Computed values

[r2SCAN+rVV10 on rescaled r2SCAN geometries] zirconium nitride (ZrN) (#225), B trapped at a vacancy of Zr, B coordinated by 3 N (remark: not checked against measurements): binding energy of interstitial B to the vacancy (positive if they attract, without zero-point energy) = 1.38 eV, binding energy of interstitial B to the vacancy (positive if they attract, with zero-point energy from r2SCAN) = 1.38 eV
[r2SCAN+rVV10 on rescaled r2SCAN geometries] Mo3Al (Pm-3n), B trapped at a vacancy of Al, B next to 12 Mo (remark: not checked against measurements): binding energy of interstitial B to the vacancy (positive if they attract, without zero-point energy) = 4.59 eV, binding energy of interstitial B to the vacancy (positive if they attract, with zero-point energy from r2SCAN) = 4.66 eV